compound, symmetry, system, theory, remark, energy of substitution [eV]
V6IrGe, Pm-3, "Al on the Ge site (Al_Ge), 1 in 4", PET-OMAD-S (machine-learned potential), -, 0.82
SrMg2Sn4, P-1, "Ge on the Sn site (Ge_Sn) (site 4 of 4), 1 in 16", PET-MAD-S 1.6 (machine-learned potential), -, 0.11
Hf3Co2Ni4Si6, C2/m, "Pt on the Ni site (Pt_Ni) (site 1 of 2), 1 in 12", PET-OMat-S (machine-learned potential), -, -0.10
L10 AuCu, P4/mmm, "Pt substituting for Cu, 1 in 16", r²SCAN+SOC, doubtful: it includes the strain energy of another functional's geometry, 0.16
GeBi2Te4, R-3m, "Mg on the Bi site (Mg_Bi), 1 in 8", r²SCAN+SOC, doubtful: it includes the strain energy of another functional's geometry, -1.15
YB4, P4/mbm, "Sr substituting for Y, 1 in 8", r²SCAN+SOC, doubtful: it includes the strain energy of another functional's geometry, 1.51
Ba2CaSnSe4, P2/m, "In substituting for Sn, 1 in 4", r²SCAN+D3(BJ), doubtful: it includes the strain energy of another functional's geometry, 0.24
Sb2Se2Te, R-3m, "Mg on the Sb site (Mg_Sb), 1 in 14", HSE06+D3(BJ), doubtful, -1.90
CuIn2Bi2, C2/c, "Mg on the In site (Mg_In), 1 in 12", HSE, -, -0.30
TiCu2, Fd-3m, "vanadium on the Ti site, 1 in 8", r²SCAN, -, 0.34
CaNi3Al2, P6/mmm, "Sr substituting for Ca, 1 in 6", r²SCAN, -, 0.55
Sr3Pd7Si2, C2/m, "Ga on the Si site (Ga_Si), 1 in 6", PET-OMat-S (machine-learned potential), -, 0.17
1T-VSe2, P-3m1, "Sc on the vanadium site (Sc_V), 1 in 9", SevenNet-0 (machine-learned potential), doubtful: it includes the strain energy of another functional's geometry, -1.65
rhombohedral perovskite BiAlO3, -, "Ga on the Bi site (Ga_Bi), 1 in 8", LAK, doubtful: it includes the strain energy of another functional's geometry, 0.04
BaAgAuS2, C2/m, "Cd on the Au site (Cd_Au), 1 in 6", HSE, doubtful: it includes the strain energy of another functional's geometry, 1.02
Ag4CuIn, P4/mmm, "Au substituting for Ag (13-fold site), 1 in 16", HSE, -, -0.31
Sr2PtNSb, P4/mmm, "Sn on the Sb site (Sn_Sb), 1 in 6", GGA-PBEsol, -, 0.85
Sn5Ge3Si4, Pm, "P on the Si site (P_Si) (next to 2 Ge and 2 Si), 1 in 8", PET-OMat-S (machine-learned potential), -, 0.26
CdZn4S4Se, I-4m2, "Br on the Se site (Br_Se), 1 in 5", GGA-PBEsol, -, 1.21
MoFe2Al, Fm-3m, "Pb on the Mo site (Pb_Mo), 1 in 8", GGA-PBEsol, not the ground state, 1.83
Zr5Te6, P-3m1, "Sc on the Zr site (Sc_Zr) (site 4 of 4), 1 in 15", HSE, doubtful: it includes the strain energy of another functional's geometry, -0.65
Cd2Zn5Te7, P1, "Cu on the Zn site (Cu_Zn) (site 2 of 5), 1 in 10", r²SCAN, -, 1.32
AsOF, P2_1/c, "Ge on the As site (Ge_As), 1 in 8", rVV10, -, 0.64
TaPd12Sn3, P4/mmm, "Al on the Sn site (Al_Sn) (site 2 of 2), 1 in 6", r²SCAN+SOC, doubtful: it includes the strain energy of another functional's geometry, -0.69